First-principles data

Within LDA, As<sub>3</sub>Ga<sub>4</sub>Sb (space group P-43m) (remark: doubtful: it includes the strain energy of another functional's geometry) is found to have an energy of formation of -0.23 eV per atom.

AlIn<sub>2</sub>P<sub>2</sub>Sb (space group P-3m1) was studied in PET-MAD-S 1.6 (machine-learned potential), where its energy of formation equals -0.14 eV per atom.

Ge<sub>4</sub>PbSi<sub>4</sub>Sn<sub>3</sub> (space group P1) was studied in PBE (remark: doubtful: it includes the strain energy of another functional's geometry), where its energy of formation equals 0.15 eV per atom.

Measurements on BNi (Cmcm) find a formation enthalpy of -46.4 kJ/mol, or -0.24 eV/atom (orthorhombic, 298 K). Within LDA, CrB-type BNi (remark: doubtful: it includes the strain energy of another functional's geometry) is found to have an energy of formation of -0.29 eV per atom.